Al(CH3)3 adsorbed on Al-terminated RuAl(100) precovered with 1.2 (EtCp) per nm², 1.61 nm² cell; rev-vdW-DF2 (remark: the search may have missed a lower arrangement of the layer); minimum Al(ads)-Al(surf) bond distance: 2.60 Å; shortest adsorbate-to-substrate Al–Ru bond distance: 2.67 Å; shortest adsorbate-to-substrate C–Al bond distance: 2.25 Å; longest Al-C bond length in the adsorbate: 2.14 Å
surface-bound Al(C₂H₅)₃ on aluminum-terminated θ-CuAl₂(001); rev-vdW-DF2; minimum Al(ads)-Al(surf) bond distance: 2.72 Å; shortest adsorbate-to-substrate C–Al bond distance: 2.25 Å; longest Al-C bond length in the adsorbate: 2.16 Å; max. C-C bond length (adsorbate): 1.54 Å
Al(C₂H₅)₂(CH₃) on Al-terminated Al₃Ta(110); rev-vdW-DF2; minimum Al(ads)-Al(surf) bond distance: 2.61 Å; shortest adsorbate-to-substrate Al–Ta bond distance: 2.79 Å; shortest adsorbate-to-substrate C–Al bond distance: 2.13 Å; longest Al-C bond length in the adsorbate: 2.44 Å; max. C-C bond length (adsorbate): 1.54 Å
Al(N(CH3)2)(CH3)2 adsorbed on Al/Sc-terminated Al3Sc(111); rev-vdW-DF2; minimum Al(ads)-Al(surf) bond distance: 2.75 Å; shortest adsorbate-to-substrate Al–Sc bond distance: 3.00 Å; shortest adsorbate-to-substrate C–Sc bond distance: 2.75 Å; shortest adsorbate-to-substrate N–Al bond distance: 2.05 Å; longest Al-C bond length in the adsorbate: 2.01 Å; Al–N bond length in the adsorbate: 1.98 Å
AlI₄/γ-TiAl(110) (Al-terminated); rev-vdW-DF2; minimum Al(ads)-Al(surf) bond distance: 2.73 Å; shortest adsorbate-to-substrate Al–Ti bond distance: 2.87 Å; shortest adsorbate-to-substrate I–Al bond distance: 2.85 Å; shortest adsorbate-to-substrate I–Ti bond distance: 3.15 Å; longest Al-I bond length in the adsorbate: 2.99 Å